Task: estimate the HSE06+D3(BJ) result for C8H6I4 (P-1) (at 6 GPa).
Answer: volume 12.9 Å³ per atom

Task: estimate the r2SCAN result for LuRhH₆ (R-3m).
Answer: hole mass (harmonic mean over directions) 0.239 m_e, shear modulus (Hill average) 47.06 GPa, Young's modulus (Hill average) 119.4 GPa, elastic constant C11 169.3 GPa and elastic constant C12 44.96 GPa

Task: estimate the PET-MAD-S 1.6 (machine-learned potential) result for Sc2Nb2Fe2SiGe3 (Cm) (-0.75% biaxial strain in the (100) plane).
Answer: volume 15.7 Å³ per atom

Task: estimate the r2SCAN result for Sc₃PtGaAl₂SnGe (Ima2).
Answer: formation energy -0.85 eV per atom

Q: What does PBEsol give for RuCoPbO6 (P312) (-1.5% uniaxial strain along [0001])?
A: The density of states within about 0.2 eV of the Fermi level is 0.426 states/eV per atom, the spin polarisation near the Fermi level is 38.04 %, the largest spin moment on one atom is 0.625 μB, the energy relative to the unstrained cell is 0.782 meV/atom and the uniaxial stress, positive in tension is -0.991 GPa.

Q: What does HSE06 give for MgHg₂ZnTe₄ (P-4m2) (+1% uniaxial strain along [001])?
A: The volume is 33.3 Å³ per atom.

Task: estimate the PBEsol result for CsRbAg₆Te₄ (C2/m) (+1.6% uniaxial strain along [001]).
Answer: volume 35.6 Å³ per atom

Q: What does OFR2 give for TaSn₃Se₈ (P-3m1) (remark: doubtful: it includes the strain energy of another functional's geometry)?
A: The formation energy is -0.48 eV per atom.

Q: What does r2SCAN give for Ta₆AlGaP (P-6)?
A: The volume is 16.6 Å³ per atom.

Task: estimate the HSE06+D3 result for C₁₀H₆Se₂ (P-1) (+1% biaxial strain in the (001) plane).
Answer: calculated band gap 3.14 eV

Task: estimate the PBEsol result for ZrTi₅AlSb₂ (Amm2).
Answer: calculated band gap 0.00 eV

Task: estimate the r2SCAN result for MoMnIrGe (F-43m) (remark: doubtful).
Answer: formation energy -0.25 eV per atom

Task: estimate the LDA result for ZrPd2O6 (P-31m) (remark: doubtful).
Answer: mean electron effective mass 0.81 electron masses

Q: What does EAM (force field) give for Fe₃Ni₅ (P4/mmm)?
A: The bulk modulus is 150 GPa.

Task: estimate the MS0 result for BaSnF6 (Fm-3m) (+1.6% biaxial strain in the (111) plane).
Answer: calculated band gap 6.58 eV

Task: estimate the PBEsol result for AlB2-type chromium diboride (P6/mmm).
Answer: lowest optical phonon at the zone centre (negative if imaginary) 425.4 cm⁻¹

Task: estimate the HSEsol result for MnTaSe₃ (P2₁/m).
Answer: net magnetic moment 0.01 μB per atom

Q: What does PBEsol give for MgCdZn₂O₄ (R3m)?
A: The formation energy is -1.61 eV per atom.

Q: What does PBEsol give for β-niobium subcarbide (P-31m) (at 3 GPa)?
A: The volume is 13.6 Å³ per atom.

Task: estimate the PET-OMat-S (machine-learned potential) result for VCoFe₆Pt₂Ni₆ (Cm).
Answer: bulk modulus 180 GPa

Q: What does PBEsol give for HfZrTi₂Si₈ (Pm)?
A: The formation energy is -0.67 eV per atom.

Q: What does PBE0 give for NaYSSe (R3m)?
A: The calculated band gap is 3.59 eV.

Q: What does HSE06 give for HfCrRuAl (F-43m) (spins up-up-down-down)?
A: The largest spin moment on one atom is 3.046 μB and the energy relative to the parallel start is 257.7 meV per Cr atom.

Task: estimate the HSE06 result for Rb₂SeBr₆ (Fm-3m) (on the lattice of Rb2SeCl6).
Answer: mean electron effective mass 0.30 electron masses